First-principles data

## Cd3HgTe4 (Pmm2, No. 25), cadmium-site zinc (site 2 of 2), 1 out of 12
rev-vdW-DF2 results
computed gap between the highest occupied and lowest unoccupied levels: 0.176 eV